DFT results

Task: estimate the DFT (r2SCAN) result for TiSiO4 (F-43m).
Answer: valence-band separation Ev1 − Ev2 0.00 eV

Q: What does r²SCAN+rVV10 give for CsRb2SrBr5 (Immm)?
A: The valence-band separation Ev1 − Ev2 is 0.00 eV.

Task: estimate the r²SCAN+rVV10 result for AlSeCl (C2/m).
Answer: valence-band separation Ev1 − Ev2 0.20 eV

Q: What does DFT (r2SCAN) give for ErTmO2(CN2) (P3m1)?
A: The valence-band separation Ev1 − Ev2 is 0.00 eV.

Q: What does DFT (r2SCAN) give for K2LiBP2O8 (P2_1/c)?
A: The valence-band separation Ev1 − Ev2 is 0.00 eV.

Task: estimate the r²SCAN+rVV10 result for Cs4AuICl2 (I4/mmm).
Answer: valence-band separation Ev1 − Ev2 1.01 eV

Task: estimate the r²SCAN+rVV10 result for Sb2Se2S (R-3m).
Answer: valence-band separation Ev1 − Ev2 1.72 eV

Q: What does DFT (r2SCAN) give for CaGa2(SeO3)4 (P-1)?
A: The valence-band separation Ev1 − Ev2 is 0.00 eV.

Task: estimate the DFT (r2SCAN) result for Rb3KCd2H8 (P-3m1).
Answer: valence-band separation Ev1 − Ev2 0.28 eV

Task: estimate the r²SCAN+rVV10 result for KYZnSe3 (Cmcm).
Answer: valence-band separation Ev1 − Ev2 0.01 eV

Task: estimate the r²SCAN+rVV10 result for C4H14Cl4N2Pd (P2_1/c).
Answer: valence-band separation Ev1 − Ev2 0.07 eV

Q: What does r²SCAN+rVV10 give for SrSn2Se3 (Pmc2_1)?
A: The valence-band separation Ev1 − Ev2 is 0.32 eV.

Task: estimate the DFT (r2SCAN) result for Na3Li2SbO5 (C2/m).
Answer: valence-band separation Ev1 − Ev2 0.00 eV

Q: What does r²SCAN+rVV10 give for NaCdPSe4 (I-4)?
A: The valence-band separation Ev1 − Ev2 is 0.23 eV.

Q: What does DFT (r2SCAN) give for Ca3(SeO3)2Cl2 (C2)?
A: The valence-band separation Ev1 − Ev2 is 0.66 eV.

Q: What does r²SCAN+rVV10 give for Sr2P2S6·10H2O (P-1)?
A: The valence-band separation Ev1 − Ev2 is 0.02 eV.

Q: What does r²SCAN+rVV10 give for Ag2Se (P4/nmm)?
A: The valence-band separation Ev1 − Ev2 is 0.00 eV.

Q: What does r²SCAN+rVV10 give for C4H20B20Te4 (P-1)?
A: The valence-band separation Ev1 − Ev2 is 0.20 eV.

Task: estimate the r²SCAN+rVV10 result for C8H12N2O6 (P21/c).
Answer: valence-band separation Ev1 − Ev2 0.00 eV

Q: What does r²SCAN+rVV10 give for C4H6FN3Zn (I-42d)?
A: The valence-band separation Ev1 − Ev2 is 0.00 eV.

Q: What does DFT (r2SCAN) give for La2GeWO8 (I-4)?
A: The valence-band separation Ev1 − Ev2 is 0.00 eV.

Task: estimate the r²SCAN+rVV10 result for Cs2(OH)Br (P2_1/m).
Answer: valence-band separation Ev1 − Ev2 0.00 eV

Q: What does r²SCAN+rVV10 give for NaPb2LaS4 (I4/mmm)?
A: The valence-band separation Ev1 − Ev2 is 0.17 eV.

Task: estimate the r²SCAN+rVV10 result for Rb2HgSe (Fm-3m).
Answer: valence-band separation Ev1 − Ev2 0.27 eV

Task: estimate the r²SCAN+rVV10 result for Rb2Zn3Se4 (Ibam).
Answer: valence-band separation Ev1 − Ev2 0.00 eV

Task: estimate the r²SCAN+rVV10 result for C8H8OS2 (P2_1).
Answer: valence-band separation Ev1 − Ev2 0.00 eV

Q: What does r²SCAN+rVV10 give for Cs2Zn3SiAs4 (C222)?
A: The valence-band separation Ev1 − Ev2 is 0.01 eV.

Q: What does r²SCAN+rVV10 give for C12H13NO3 (P2_1)?
A: The valence-band separation Ev1 − Ev2 is 0.00 eV.

Q: What does r²SCAN+rVV10 give for C12H8O4Pb (C2/c)?
A: The valence-band separation Ev1 − Ev2 is 0.00 eV.

Q: What does r²SCAN+rVV10 give for Ba2TeF2 (I4/mmm)?
A: The valence-band separation Ev1 − Ev2 is 0.00 eV.

Q: What does DFT (r2SCAN) give for Na3FeH7 (P4_2/mnm)?
A: The valence-band separation Ev1 − Ev2 is 0.00 eV.

Q: What does DFT (r2SCAN) give for CsCdRhF6 (Imma)?
A: The valence-band separation Ev1 − Ev2 is 0.00 eV.